Crystal  Space group  System  Theory  Result
Ti3Cu2O  #213  Ni_Cu, sublattice concentration 1/8  DFT-LDA  DOS within ~0.4 eV of EF 0.952 states/eV per atom
Hf2TaMoNb2  Imma  -  LAK  DOS within ~0.4 eV of EF 1.182 states/eV per atom
TiNb2Ge2  #127  -  r²SCAN+rVV10  DOS within ~0.4 eV of EF 0.370 states/eV per atom
Hf5Co2Au  I4/mcm  Ga substituting for Au, 1 in 4  AM05  DOS within ~0.4 eV of EF 1.033 states/eV per atom
Ca2Ir4ZnGa3  #115  Zn_Ca^{0}, supercell of 30 atoms  DFT (PBEsol)  DOS within ~0.4 eV of EF 0.437 states/eV per atom
Zr3IrN  #63  Hf_Zr (15-fold site), sublattice concentration 1/18  HSE06 hybrid DFT  DOS within ~0.4 eV of EF 0.358 states/eV per atom
Mg2Co2Ge  #12  -  DFT-LDA  DOS within ~0.4 eV of EF 0.647 states/eV per atom; spin polarization P close to the Fermi level 1.69 %; largest single-site spin moment (m_max) 0.220 Bohr magnetons
Rh3Zn2Al  #65  -  r2SCAN meta-GGA  DOS within ~0.4 eV of EF 0.382 states/eV per atom